formula, symmetry, functional, result
IrSiAsP(100), "P21/c, #14", r²SCAN, workfunction 5.11 eV
InV6Se8, "P-3, #147", r²SCAN, magnetic moment 0.00 Bohr magnetons per atom
Cu28SiO4, "P-43m, #215", r²SCAN, bulk modulus 144 GPa
Ag23SnTcSb7O32, "C2, #5", r²SCAN, mean atomic volume 13.9 A^3/atom
TiWO5, "Cc, #9", r²SCAN, E_form -2.65 eV per atom
Hf2Ta4C5, "C2/m, #12", r²SCAN, shear elastic modulus 174 GPa; Young's modulus (Y) 427 GPa
Y8Bi5Ge3Te24, "Cm, #8", r2SCAN+rVV10, ρ 6.25 g/cm³; signed distance to the hull of all other phases (positive above) 81 meV per atom; atomization energy per atom 3.86 eV per atom; N(E_F) 0.37 per eV per atom
CsTa9GaTe4, "P4/mmm, #123", "a learned potential, on a structure that the potential relaxed and DFT didn't", "equilibrium volume V_0 from ML force field relaxation only (no DFT relaxation) 23.56 A^3/atom; ΔE_f with both energy and relaxation from an ML potential instead of DFT -0.249 eV per atom; MLIP energy above competing phases (MLIP-relaxed structure, no DFT relaxation) 142 meV per atom"
Gd12Mg3Al10Si6O48, "R-3, #148", HSE06, calculated electronic band gap 5.66 eV
Ca3LaAsSe3, "I-43m, #217", r2SCAN+rVV10, ρ 4.40 g/cm³; signed distance to the hull of all other phases (positive above) 35 meV per atom; atomization energy per atom 4.93 eV per atom
Cs8(N3)7(OH), "Pmm2, #25", r²SCAN, E_ST (hole) 1.08 eV; depth of the hole polaron level 2.17 eV
BaCaNF, Pmmn, HSE06, mean atomic volume 21.3 A^3/atom